Simulation summary

| Compound | Symmetry | Case | Theory | Remark | Result |
|---|---|---|---|---|---|
| InAl3Sb4 | Pmm2 | -0.8% uniaxial strain along [100] | DFT-PBEsol | doubtful | orientationally averaged electronic relative permittivity εr,∞ 13.00; n∞ (orientational average) 3.606 |
| Ba6HfO8 | Fm-3m, no. 225 | - | AK13 | - | orientationally averaged electronic relative permittivity εr,∞ 3.441; n∞ (orientational average) 1.855; birefringence n∥ − n⊥ relative to the optic axis 0.000 |